compound, space group, case, method, remark, result
orthorhombic CH2ClI, "Pna21, #33", under biaxial strain of +1% in the (001) plane, HSE06+D3(BJ), -, calculated VBM–CBM gap 4.73 eV
monoclinic K4AuCuAsP, "Cm, #8", at a pressure of 2 GPa, r2SCAN meta-GGA, -, CBM effective mass 0.33 mₑ
monoclinic Ag2CoAu9, "C2/m, #12", -, HSE06 hybrid DFT, -, calculated VBM–CBM gap 0.00 eV
cubic BaIn3, "Pm-3m, #221", -, PET-MAD-S 1.6 (machine-learned potential), -, bulk modulus B 31 GPa
rhombohedral Mn2SbBi, "R-3m, #166", -, r2SCAN meta-GGA, -, longitudinal sound speed in the polycrystalline material 3.482 km/s; shear sound speed (polycrystalline) 1.800 km/s; θ_D from the mean sound velocity 209.4 K
trigonal Sn4Pb2STe5, "P3m1, #156", -3% uniaxial deformation along [11-20], GGA-PBEsol, -, mean atomic volume 30.2 Å³ per atom
ZrCo3, Pm-3m, -, GGA-PBEsol, -, bulk modulus B 193 GPa
orthorhombic YMnGe2, "Cmcm, #63", -, MACE-MPA-0 (machine-learned potential), not the ground state, formation enthalpy -0.45 eV per atom